We ran r²SCAN on the 197Au Mössbauer spectrum of Sc3Au4Ge2Si2 (Immm, No. 71) and found that its Au Mössbauer ΔEQ is -0.90 mm/s, its EFG Vzz (Au) is -8.40 ×10²¹ V/m² and its EFG asymmetry parameter η at the Au site is 0.29. We ran r²SCAN+rVV10 on the 193Ir Mössbauer spectrum of BaIrAuBi2 (P21/m, No. 11) and found that its Ir Mössbauer ΔEQ is -0.98 mm/s, its EFG Vzz (Ir) is -6.27 ×10²¹ V/m² and its EFG asymmetry parameter η at the Ir site is 0.26. We ran r²SCAN on the 197Au Mössbauer spectrum of BaAu2In2 (I4/mmm, No. 139) and found that its Au Mössbauer ΔEQ is -0.94 mm/s, its EFG Vzz (Au) is -8.89 ×10²¹ V/m² and its EFG asymmetry parameter η at the Au site is 0.00. When the 193Ir Mössbauer spectrum of Ca2RuIrGe2 (Ibam, No. 72) is calculated with r²SCAN, the Ir Mössbauer ΔEQ is 2.49 mm/s, the EFG Vzz (Ir) is 14.0 ×10²¹ V/m² and the EFG asymmetry parameter η at the Ir site is 0.99. We ran r²SCAN on the 197Au Mössbauer spectrum of Y4Pt3Au (Pmm2, No. 25) and found that its Au Mössbauer ΔEQ is 2.07 mm/s, its EFG Vzz (Au) is 17.7 ×10²¹ V/m² and its EFG asymmetry parameter η at the Au site is 0.80. We ran r²SCAN on the 197Au Mössbauer spectrum of Ti5AuAl2 (I4/mmm) and found that its Au Mössbauer ΔEQ is 0.44 mm/s, its EFG Vzz (Au) is 4.10 ×10²¹ V/m² and its EFG asymmetry parameter η at the Au site is 0.00. When the 197Au Mössbauer spectrum of Y3Au2Zn4 (C2/m) is calculated with r²SCAN, the Au Mössbauer ΔEQ is 4.24 mm/s, the EFG Vzz (Au) is 39.9 ×10²¹ V/m² and the EFG asymmetry parameter η at the Au site is 0.01. We ran r²SCAN on the 193Ir Mössbauer spectrum of La2Ru3IrGe4 (P-4m2) and found that its Ir Mössbauer ΔEQ is 0.91 mm/s, its EFG Vzz (Ir) is 5.90 ×10²¹ V/m² and its EFG asymmetry parameter η at the Ir site is 0.00. When the 193Ir Mössbauer spectrum of CrRh2Ir (P4/mmm) is calculated with r²SCAN, the Ir Mössbauer ΔEQ is -0.83 mm/s, the EFG Vzz (Ir) is -5.35 ×10²¹ V/m² and the EFG asymmetry parameter η at the Ir site is 0.00. We ran r²SCAN on the 193Ir Mössbauer spectrum of Zr4RhIr2 (R-3m) and found that its Ir Mössbauer ΔEQ is 0.42 mm/s, its EFG Vzz (Ir) is 2.72 ×10²¹ V/m² and its EFG asymmetry parameter η at the Ir site is 0.00. When the 197Au Mössbauer spectrum of La6CoAu2 (P21/c) is calculated with r²SCAN, the Au Mössbauer ΔEQ is 1.36 mm/s, the EFG Vzz (Au) is 11.6 ×10²¹ V/m² and the EFG asymmetry parameter η at the Au site is 0.84. We ran r²SCAN on the 193Ir Mössbauer spectrum of Ti8Mo2Ir (C2/m) and found that its Ir Mössbauer ΔEQ is 0.88 mm/s, its EFG Vzz (Ir) is 5.57 ×10²¹ V/m² and its EFG asymmetry parameter η at the Ir site is 0.41. When the 193Ir Mössbauer spectrum of Ba3Ir4Zn4 (I-43m, No. 217) is calculated with r²SCAN, the Ir Mössbauer ΔEQ is -4.15 mm/s, the EFG Vzz (Ir) is -26.9 ×10²¹ V/m² and the EFG asymmetry parameter η at the Ir site is 0.00. We ran r²SCAN on the 197Au Mössbauer spectrum of Nb3Au2 (I4/mmm) and found that its Au Mössbauer ΔEQ is -2.13 mm/s, its EFG Vzz (Au) is -20.1 ×10²¹ V/m² and its EFG asymmetry parameter η at the Au site is 0.00. When the 197Au Mössbauer spectrum of LaIrAuSn2 (P21/m, No. 11) is calculated with r²SCAN, the Au Mössbauer ΔEQ is -0.71 mm/s, the EFG Vzz (Au) is -6.59 ×10²¹ V/m² and the EFG asymmetry parameter η at the Au site is 0.23. When the 197Au Mössbauer spectrum of UCu4Au (F-43m) is calculated with r²SCAN, the Au Mössbauer ΔEQ is -0.24 mm/s, the EFG Vzz (Au) is -2.28 ×10²¹ V/m² and the EFG asymmetry parameter η at the Au site is 0.00. We ran r²SCAN on the 193Ir Mössbauer spectrum of FeIrZn (Imm2, No. 44) and found that its Ir Mössbauer ΔEQ is -2.69 mm/s, its EFG Vzz (Ir) is -16.3 ×10²¹ V/m² and its EFG asymmetry parameter η at the Ir site is 0.65. We ran r²SCAN+rVV10 on the 197Au Mössbauer spectrum of RbFe2AuI8 (C2/m, No. 12) and found that its Au Mössbauer ΔEQ is -1.74 mm/s, its EFG Vzz (Au) is -16.0 ×10²¹ V/m² and its EFG asymmetry parameter η at the Au site is 0.41. When the 193Ir Mössbauer spectrum of CmIr2 (Fd-3m, No. 227) is calculated with r²SCAN, the Ir Mössbauer ΔEQ is -3.56 mm/s, the EFG Vzz (Ir) is -23.1 ×10²¹ V/m² and the EFG asymmetry parameter η at the Ir site is 0.00. We ran r²SCAN on the 193Ir Mössbauer spectrum of IrPt3B2 (C2/m) and found that its Ir Mössbauer ΔEQ is -2.88 mm/s, its EFG Vzz (Ir) is -18.7 ×10²¹ V/m² and its EFG asymmetry parameter η at the Ir site is 0.01. When the 197Au Mössbauer spectrum of AgAu4Bi (F-43m, No. 216) is calculated with r²SCAN, the Au Mössbauer ΔEQ is -2.52 mm/s, the EFG Vzz (Au) is -23.8 ×10²¹ V/m² and the EFG asymmetry parameter η at the Au site is 0.00. When the 193Ir Mössbauer spectrum of Rb3K2IrO6 (C2/m, No. 12) is calculated with r²SCAN, the Ir Mössbauer ΔEQ is -1.59 mm/s, the EFG Vzz (Ir) is -10.3 ×10²¹ V/m² and the EFG asymmetry parameter η at the Ir site is 0.13. When the 193Ir Mössbauer spectrum of SrPtIrO6 (P312, No. 149) is calculated with r²SCAN, the Ir Mössbauer ΔEQ is 1.84 mm/s, the EFG Vzz (Ir) is 11.9 ×10²¹ V/m² and the EFG asymmetry parameter η at the Ir site is 0.00. When the 197Au Mössbauer spectrum of Co2AuSn4 (R-3m, No. 166) is calculated with r²SCAN, the Au Mössbauer ΔEQ is -3.32 mm/s, the EFG Vzz (Au) is -31.3 ×10²¹ V/m² and the EFG asymmetry parameter η at the Au site is 0.00. When the 197Au Mössbauer spectrum of SrAu2GeSe4 (I222) is calculated with r²SCAN+rVV10, the Au Mössbauer ΔEQ is -4.26 mm/s, the EFG Vzz (Au) is -40.1 ×10²¹ V/m² and the EFG asymmetry parameter η at the Au site is 0.00. When the 197Au Mössbauer spectrum of CaAgAu2 (P4/mmm, No. 123) is calculated with r²SCAN, the Au Mössbauer ΔEQ is -0.73 mm/s, the EFG Vzz (Au) is -6.92 ×10²¹ V/m² and the EFG asymmetry parameter η at the Au site is 0.00. We ran r²SCAN on the 197Au Mössbauer spectrum of Zr2Pd2Au (Cmcm, No. 63) and found that its Au Mössbauer ΔEQ is -1.14 mm/s, its EFG Vzz (Au) is -10.7 ×10²¹ V/m² and its EFG asymmetry parameter η at the Au site is 0.06. We ran r²SCAN on the 197Au Mössbauer spectrum of BaAu4As3 (P4/mmm, No. 123) and found that its Au Mössbauer ΔEQ is -0.68 mm/s, its EFG Vzz (Au) is -6.07 ×10²¹ V/m² and its EFG asymmetry parameter η at the Au site is 0.58. When the 197Au Mössbauer spectrum of RhAu2Zn6 (C2/m, No. 12) is calculated with r²SCAN, the Au Mössbauer ΔEQ is -0.96 mm/s, the EFG Vzz (Au) is -8.98 ×10²¹ V/m² and the EFG asymmetry parameter η at the Au site is 0.25. We ran r²SCAN on the 193Ir Mössbauer spectrum of WFe2Ir (I-4m2) and found that its Ir Mössbauer ΔEQ is -0.85 mm/s, its EFG Vzz (Ir) is -5.49 ×10²¹ V/m² and its EFG asymmetry parameter η at the Ir site is 0.00. We ran r²SCAN+rVV10 on the 197Au Mössbauer spectrum of AgAuGa2Te4 (I-4, No. 82) and found that its Au Mössbauer ΔEQ is 0.44 mm/s, its EFG Vzz (Au) is 4.16 ×10²¹ V/m² and its EFG asymmetry parameter η at the Au site is 0.00. When the 197Au Mössbauer spectrum of Ca2AuAl (P21/m, No. 11) is calculated with r²SCAN, the Au Mössbauer ΔEQ is -2.05 mm/s, the EFG Vzz (Au) is -18.0 ×10²¹ V/m² and the EFG asymmetry parameter η at the Au site is 0.69.